First-principles data

1. Fe2MnNi4Pd (space group Pmmm): PET-OMat-S (machine-learned potential) (remark: not the ground state) incompressibility 158 GPa
2. GaSb3Se4Te2, ultrathin sheet, +6% biaxial strain in its plane: PET-OMAD-S+D3(BJ) (machine-learned potential) strain-induced change in total energy 23.10 meV atom⁻¹, mean in-plane 2D stress (positive = tensile) 2.375 N/m
3. Al3GaO6 (space group R3): WC (remark: doubtful: it includes the strain energy of another functional's geometry) ΔEf -2.78 eV/atom
4. SnSi3 (space group P3m1), -0.8% biaxial strain in the (0001) plane: PET-OMAD-S (machine-learned potential) strain-induced change in total energy 1.396 meV atom⁻¹, ⟨σ∥⟩ (tension positive) -1.225 GPa